[rev-vdW-DF2] CCHCHC* → 2 CHC* on Si-terminated NbSi2(10-12) (remark: this method missed its lab check): transition-state energy relative to the adsorbed reactant = 1.58 eV
[HSE06 ΔSCF on r2SCAN+rVV10 geometries] α-cristobalite SiO2(101) with 4.9 Q³ silanols/nm², C atom (in C5H5Ru; bonded to H, 2 C and Ru; one of 5 alike) of the adsorbed product of the step O-H* + RuCp2 → O-Ru(C5H5)* + CpH, areal coverage of 0.61 per square nanometer (remark: its lab check passed, but had no case like this; the product may have lower forms): C 1s core-electron binding energy (CEBE) from the adsorbate-free substrate's vacuum level on a scale anchored to one measured line = 290.74 eV